Calculated properties

According to PET-OMAD-S (machine-learned potential), TiTaSi [#139] has an enthalpy of formation of -0.6 eV atom⁻¹.
At the vdW-DF-cx level, Mg2CdZnS4 [#8] shows an enthalpy of formation of -1.1 eV atom⁻¹.